DFT results

r2SCAN+rVV10 gives Cuᵢ in MgHgZn₂Se₄ [#121] (remark: may include the filling of a band) a binding energy of a single interstitial Cu atom of -2.00 eV. r2SCAN+rVV10 predicts that interstitial Cu in Ra2TmInSe5 [Cmc21] (remark: 4f moments left out) has a binding energy of a single interstitial Cu atom of -1.32 eV, a volume occupied by a single inserted Cu atom of 16.1 Å³ and a Δμ_tot of the cell upon incorporation of a single Cu atom of 0.00 μB. r2SCAN gives Cuᵢ in Nb₂O₃ [#15] a binding energy of a single interstitial Cu atom of -3.74 eV, a volume occupied by a single inserted Cu atom of 10.2 Å³ and a Δμ_tot of the cell upon incorporation of a single Cu atom of 0.00 μB. r2SCAN predicts that interstitial Cu in Sc2GeN [P63/mmc] has a binding energy of a single interstitial Cu atom of -0.55 eV, a volume occupied by a single inserted Cu atom of 12.9 Å³ and a Δμ_tot of the cell upon incorporation of a single Cu atom of 0.00 μB.